Compound & System & Method & Remark & Result \\
\hline
atomic Cl adsorbed on Mo(110) precovered with 6.2 I per nm² & 1.12 nm² cell & rev-vdW-DF2 & - & net Bader charge on the adsorbate -0.60 e; work function change on adsorption 0.00 eV; highest harmonic wavenumber of the adsorbate 249 cm-1 \\
MgCp2 adsorbed on β-Si3N4(0001) with 6.0 F and 6.0 NH per nm² & coverage 0.67 per nm², intact & r²SCAN+rVV10 & - & net Bader charge on the adsorbate 0.04 e; vacuum level shift on adsorption -0.17 eV \\
cyclo[CH(SiH2)CHCHCHCH] on Ru/Si-terminated CsCl-type RuSi(110) & - & rev-vdW-DF2 & - & net Bader charge on the adsorbate -0.13 e; work function change on adsorption (one adsorbate per 0.97 nm²) -0.88 eV; highest harmonic wavenumber of the adsorbate 3103 cm-1 \\
PH adsorbate on Mo3Si(110), Si-terminated & - & rev-vdW-DF2 & - & net Bader charge on the adsorbate -0.77 e; work function change on adsorption (one adsorbate per 1.35 nm²) 0.06 eV; highest harmonic wavenumber of the adsorbate 1401 cm-1 \\
cyclo[C(CH2CH3)CH2CH2CHCH] adsorbed on Co(0001) & - & rev-vdW-DF2 & - & net Bader charge on the adsorbate -0.41 e; work function change on adsorption (one adsorbate per 0.85 nm²) -1.17 eV; highest harmonic wavenumber of the adsorbate 3005 cm-1 \\
V(NMe2)4 adsorbed on α-cristobalite SiO2(101) with 4.9 single silanols per nm² & coverage 0.61 per nm², intact & r²SCAN+rVV10 & at best metastable, as a reacted form is lower in r2SCAN+rVV10 & net Bader charge on the adsorbate 0.11 e; vacuum level shift on adsorption -0.66 eV; magnitude of the adsorbate's Hirshfeld spin moment 1.05 μB \\
COOH adsorbed on Pt(111) & - & rev-vdW-DF2 & - & net Bader charge on the adsorbate -0.09 e; work function change on adsorption (one adsorbate per 1.29 nm²) -0.10 eV; highest harmonic wavenumber of the adsorbate 3544 cm-1 \\
Si-terminated MoSi2(10-11) slab (hexagonal bulk structure) with CH2NH2 adsorbed & - & rev-vdW-DF2 & the surface itself rearranges & net Bader charge on the adsorbate -0.58 e; work function change on adsorption (one adsorbate per 1.07 nm²) -0.72 eV; highest harmonic wavenumber of the adsorbate 3363 cm-1 \\
aniline adsorbed on Ru(0001), with a quarter layer of O in hcp hollows (2×2) & coverage 0.99 per nm², intact & r²SCAN+rVV10 & - & net Bader charge on the adsorbate 0.17 e; work function change on adsorption -0.92 eV \\
HexSH adsorbed on TiN(111), with a full layer of O in the places of the next N, and H on one O in three & coverage 0.62 per nm², intact & r²SCAN+rVV10 & an idealized termination & net Bader charge on the adsorbate 0.07 e; work function change on adsorption -0.20 eV \\
butanal adsorbed on W(110), with half a layer of O in threefold hollows (2×1) & coverage 0.88 per nm², intact & r²SCAN+rVV10 & - & net Bader charge on the adsorbate -0.83 e; work function change on adsorption -0.25 eV \\
CO on Al/Ni-terminated NiAl(110) with 5.3 preadsorbed Al(CH3) per nm² & 0.94 nm² cell & rev-vdW-DF2 & - & net Bader charge on the adsorbate -0.32 e; work function change on adsorption 0.11 eV; highest harmonic wavenumber of the adsorbate 1931 cm-1 \\
SiCl adsorbed on CoSi2(110) exposing both Co and Si atoms & - & rev-vdW-DF2 & - & net Bader charge on the adsorbate 0.03 e; work function change on adsorption (one adsorbate per 1.21 nm²) 0.09 eV; highest harmonic wavenumber of the adsorbate 512 cm-1 \\
atomic H adsorbed on hydroxylated anatase TiO2(001), with 4.7 terminal OH per nm² & coverage 0.78 per nm² & r²SCAN+rVV10 & a self-trapped state could be lower; the gap nearly closes, so it's sensitive to the cell and method; the real surface's reconstruction is left out & net Bader charge on the adsorbate 0.64 e; vacuum level shift on adsorption -0.55 eV; magnitude of the adsorbate's Hirshfeld spin moment 0.00 μB \\
Cu(111) slab with adsorbed atomic B & - & rev-vdW-DF2 & - & net Bader charge on the adsorbate -0.08 e; work function change on adsorption (one adsorbate per 0.9 nm²) 0.08 eV; highest harmonic wavenumber of the adsorbate 608 cm-1 \\
CH3NH adsorbed on the Si-terminated C54 TiSi2(111) surface & - & rev-vdW-DF2 & - & net Bader charge on the adsorbate -0.73 e; work function change on adsorption (one adsorbate per 1.36 nm²) -0.43 eV; highest harmonic wavenumber of the adsorbate 3371 cm-1 \\
CHCHC on N-precovered Rh(111) (4.0 N/nm²) & 1.01 nm² cell & rev-vdW-DF2 & - & net Bader charge on the adsorbate -0.41 e; work function change on adsorption -0.46 eV; highest harmonic wavenumber of the adsorbate 3025 cm-1 \\
MoO2(NH)Cl2 adsorbed on Mo/N-terminated β-Mo2N(001) & - & rev-vdW-DF2 & - & net Bader charge on the adsorbate -1.82 e; work function change on adsorption (one adsorbate per 1.08 nm²) 1.16 eV; highest harmonic wavenumber of the adsorbate 3375 cm-1 \\
distorted cubic TaN(100), bare, with adsorbed CH3F & coverage 0.65 per nm², intact & r²SCAN+rVV10 & the thin slab distorts; the surface is metastable, as it has a lower form; at best metastable, as a reacted form is lower in r2SCAN+rVV10 & net Bader charge on the adsorbate -0.02 e; work function change on adsorption -0.46 eV \\
SiF2I adsorbate on IrSi(011) with Si termination, indexed with axes b < a < c & - & rev-vdW-DF2 & some starts fell apart, so it may be short-lived & net Bader charge on the adsorbate 0.26 e; work function change on adsorption (one adsorbate per 1.57 nm²) 0.11 eV; highest harmonic wavenumber of the adsorbate 839 cm-1 \\
MeOH adsorbed on a free monolayer of h-BN & coverage 0.74 per nm², intact & r²SCAN+rVV10 & - & net Bader charge on the adsorbate -0.02 e; vacuum level shift on adsorption 0.35 eV \\
NF3 adsorbed on the clean m-HfO2(-111) surface & coverage 0.76 per nm², intact & r²SCAN+rVV10 & at best metastable, as a reacted form is lower in r2SCAN+rVV10 & net Bader charge on the adsorbate 0.00 e; vacuum level shift on adsorption -0.17 eV \\
Mo(C6H6)2 on OH-terminated 4H-SiC(0001), all top-layer Si dangling bonds capped by OH & coverage 1.02 per nm², intact & r²SCAN+rVV10 & the gap nearly closes, so it's sensitive to the cell and method; an idealized termination & net Bader charge on the adsorbate 0.02 e; vacuum level shift on adsorption -0.07 eV \\
WF6 on hydroxylated wurtzite ZnO(0001) (5.6 bridging OH/nm²) & coverage 0.92 per nm², intact & r²SCAN+rVV10 & the slab has an unscreened polarization field; a bond of the surface opens & net Bader charge on the adsorbate -0.67 e; vacuum level shift on adsorption 2.64 eV \\
TiCl4 on H-terminated Ge(110), all top-layer Ge dangling bonds capped by H & coverage 0.74 per nm², intact & r²SCAN+rVV10 & - & net Bader charge on the adsorbate -0.03 e; vacuum level shift on adsorption 0.06 eV \\
SiHCl3(ads) on clean Ir(111) & coverage 0.98 per nm², intact & r²SCAN+rVV10 & partly dissociated, with a bond stretched by over 18%; at best metastable, as a reacted form is lower in r2SCAN+rVV10 & net Bader charge on the adsorbate 0.02 e; work function change on adsorption -0.32 eV \\
CO2 adsorbed on bare bixbyite In2O3(111) & coverage 0.56 per nm², intact & r²SCAN+rVV10 & - & net Bader charge on the adsorbate -0.23 e; vacuum level shift on adsorption 0.71 eV \\
atomic S adsorbed on bare Si(100), with buckled dimers (p(2×2)) & coverage 0.85 per nm² & r²SCAN+rVV10 & - & net Bader charge on the adsorbate -1.26 e; vacuum level shift on adsorption 0.05 eV; magnitude of the adsorbate's Hirshfeld spin moment 0.00 μB \\
O3 adsorbed on bare NiSi(010), in the setting Pnma, whose b is the shortest axis & coverage 0.89 per nm², intact & r²SCAN+rVV10 & the thin slab distorts; the surface is metastable, as it has a lower form; at best metastable, as a reacted form is lower in r2SCAN+rVV10 & net Bader charge on the adsorbate -1.72 e; work function change on adsorption 0.42 eV \\
cyclo[C(CHC)CCCHCH]* on Al-terminated RuAl(100) & - & rev-vdW-DF2 & - & net Bader charge on the adsorbate -3.55 e; work function change on adsorption (one adsorbate per 1.07 nm²) 0.25 eV; highest harmonic wavenumber of the adsorbate 3094 cm-1 \\
MgCp2 adsorbed on hydroxylated α-Al2O3(0001), with 15.3 bridging OH per nm² & coverage 0.73 per nm², intact & r²SCAN+rVV10 & partly dissociated, with a bond stretched by over 18% & net Bader charge on the adsorbate 0.13 e; vacuum level shift on adsorption 1.40 eV \\
N2H4 adsorbed on hydroxylated rutile SnO2(110), with 4.7 terminal OH and 4.7 bridging OH per nm² & coverage 0.78 per nm², intact & r²SCAN+rVV10 & - & net Bader charge on the adsorbate 0.06 e; vacuum level shift on adsorption -0.02 eV \\